Task: estimate the r2SCAN's bands fitted to HSE06's (with spin-orbit coupling) result for ZnCu2SiSe2S2 (P1, #1) (temperature: 600, bands: hse06, carriers: holes, doping: 19).
Answer: electronic band gap used (HSE06 hybrid functional, spin-orbit effects included) 2.39 eV

Task: estimate the r2SCAN's bands fitted to HSE06's (with spin-orbit coupling) result for Ga3CuP2Se2 (P-4m2, #115) (temperature: 300, bands: hse06, carriers: electrons, doping: 19).
Answer: electronic band gap used (HSE06 hybrid functional, spin-orbit effects included) 1.58 eV

Q: What does r2SCAN's bands fitted to HSE06's (with spin-orbit coupling) give for 3R-MoTe2 (R3m) (temperature: 900, bands: hse06, carriers: holes, doping: 19)?
A: The electronic band gap used (HSE06 hybrid functional, spin-orbit effects included) is 1.18 eV.

Q: What does r2SCAN's bands fitted to HSE06's (with spin-orbit coupling) give for In2AsP (P-4m2, #115)?
A: The electronic band gap used (HSE06 hybrid functional, spin-orbit effects included) is 0.81 eV.

Q: What does r2SCAN's bands fitted to HSE06's (with spin-orbit coupling) give for defect chalcopyrite zinc indium telluride?
A: The electronic band gap used (HSE06 hybrid functional, spin-orbit effects included) is 1.45 eV.

Task: estimate the r2SCAN's bands fitted to HSE06's (with spin-orbit coupling) result for AlInCu2O4 (P-3m1, #164).
Answer: electronic band gap used (HSE06 hybrid functional, spin-orbit effects included) 2.10 eV

Task: estimate the r2SCAN's bands fitted to HSE06's (with spin-orbit coupling) result for Tl2SiSe3 (P-1, #2).
Answer: electronic band gap used (HSE06 hybrid functional, spin-orbit effects included) 1.95 eV

Task: estimate the r2SCAN's bands fitted to HSE06's (with spin-orbit coupling) result for InCd2AgS4 (Cm, #8).
Answer: electronic band gap used (HSE06 hybrid functional, spin-orbit effects included) 1.26 eV